Simulation summary

- Ga2Al3P5 [I-4m2]: r2SCAN+SOC cell volume per atom 20.4 Å^3/atom